DFT results

Si₃Ge (P-4m2) with a substitutional Pb concentration of 3.8×10²⁰/cm³ (3.12% of Ge lattice sites), neutral dopants arranged periodically in an ordered alloy, fixed undoped r2SCAN cell, without spin-orbit interaction
functional: LAK on r2SCAN geometries
remark: not checked against measurements
undoped-host energy of the Γ–Z conduction valley 0.33 of the way from Γ toward Z, measured from the CBM: 0.156 eV
change upon doping in the energy offset from the CBM of the conduction valley at fractional position 0.33 on the path from Γ to Z: 0.024 eV

Si3Ge (P-4m2) with Bi on 0.521% of the Si sites (1.9×10²⁰ cm⁻³), ordered alloy, periodic array of neutral dopants, site beside 2 Si and 2 Ge, at the undoped r2SCAN lattice, site symmetry mm2, no spin-orbit coupling
functional: r2SCAN
remark: not checked against measurements; another form is close in energy, and other methods may prefer it
undoped-host energy of the Γ–Z conduction valley 0.33 of the way from Γ toward Z, measured from the CBM: 0.189 eV
change upon doping in the energy offset from the CBM of the conduction valley at fractional position 0.33 on the path from Γ to Z: -0.016 eV

Si₃Ge in the P-4m2 structure with 12.5% Tl occupancy of the Ge sublattice (1.5×10²¹ cm⁻³), neutral dopants arranged periodically in an ordered alloy, fixed undoped r2SCAN cell, without spin-orbit interaction
functional: LAK on r2SCAN geometries
remark: not checked against measurements
undoped-host energy of the Γ–Z conduction valley 0.33 of the way from Γ toward Z, measured from the CBM: 0.156 eV
change upon doping in the energy offset from the CBM of the conduction valley at fractional position 0.33 on the path from Γ to Z: 0.042 eV